At the DFT (PBE) level, Ta2NbC3 (space group R32) (remark: doubtful: it includes the strain energy of another functional's geometry) shows an energy of mixing ΔE_mix (reference states: NbC and TaC, both in space group P-6m2) of -0.867 meV/atom.